According to HSE, PbTi2SiO6 (#99) (cell parameters taken from PbTi2GeO6) has a calculated smallest direct gap of 1.872 eV.

According to HSE06@PBE, Al6P5As (#156) (+1% biaxial strain parallel to (0001)) has a calculated smallest direct gap of 3.035 eV.